Calculated properties

r²SCAN+rVV10 predicts that Tl$_{2}$MnCl$_{2}$Br$_{4}$(101) surface [#139] (22.8 Å film) has an IP of 6.80 eV.
HISS gives a (110) film of Cs$_{2}$Ga$_{2}$As$_{2}$O (about 8 Å thick (on the ordered crystal's own axes), with K for the outermost Cs) a theoretical direct gap E$_{g}$,dir of 2.273 eV.
HSE06 hybrid DFT gives a S-on-O substitution (site 1 of 7) in alpha-Na$_{2}$Cr$_{2}$O$_{7}$ (1 in 28) a theoretical largest energy gap near the Fermi level of 3.091 eV and a theoretical HOMO-LUMO energy gap ΔE$_{HL}$ of 3.091 eV.
r2SCAN meta-GGA gives a Fe-on-Cu substitution in MgAgCu [#129] (1 in 8) a density of states within about 0.4 eV of the Fermi energy of 0.322 states/eV per atom, a spin polarisation of the electronic states near the Fermi level of -17.21 %, a M$_{tot}$ per cell of 2.818 μB and a largest single-site spin moment (m$_{max}$) of 3.050 μB.
DFT (PBEsol) gives Zr$_{3}$Zn$_{4}$In$_{2}$(001) surface [#12] (14.7 Å film) a surface formation energy of 1.43 J/m2.
HSE06+D3(BJ) gives a sheet of YbOBr [#129] (2 layers) (remark: doubtful) a work function Φ of 7.57 eV.
MACE-MPA-0 (machine-learned potential) predicts that BaMgSi(010) surface [#62] (7.1 Å film) has a surface formation energy of 0.69 J/m2.
optPBE-vdW gives a (110) film of Y$_{5}$RuCu$_{4}$ (about 7 Å thick) a work function Φ of 3.55 eV.
HSE06 hybrid DFT predicts that MnP4 [Cc] has a theoretical largest energy gap near the Fermi level of 1.741 eV and a theoretical HOMO-LUMO energy gap ΔE$_{HL}$ of 1.741 eV. Experimentally, MnP4 (monoclinic 8-layer (8L), C2/c) has a band gap of 0.28 eV (single crystal, thermal gap, twice the resistivity activation energy, resistivity vs temperature).
v2-sregTM gives Pb substituting for Al (site 4 of 4) in MnAl5 [P21/m] (1 in 30) a density of states within about 0.4 eV of the Fermi energy of 0.485 states/eV per atom.
HSE06 hybrid DFT gives Co substituting for Pt in L12 CrPt3 [Pm-3m] (1 in 24) (remark: doubtful: the cells may be in different spin or electronic states, so their differences needn't come from the stated change) a density of states within about 0.4 eV of the Fermi energy of 0.545 states/eV per atom, a spin polarisation of the electronic states near the Fermi level of 20.23 % and a M$_{tot}$ per cell of 29.71 μB.
DFT (PBEsol) predicts that Pu$_{2}$Pt(010) surface [#62] (8.2 Å film) has a mean NN distance of 2.824 angstrom, a geometric slab thickness excluding atomic radii of 6.756 angstrom and a smallest interatomic separation of 2.816 angstrom.